Calculated properties

* BeCdO2 [#122]: PET-OMat-S+D3(BJ) (machine-learned potential) volume 11 A^3/atom
* MgPbSnSe3 [#156]: SevenNet-0 (machine-learned potential) volume 26 A^3/atom
* UCuBi2 [#129]: LDA (remark: not the ground state) volume 23 A^3/atom
* Y2LuAu5 [#38]: optB88-vdW (remark: doubtful) volume 22 A^3/atom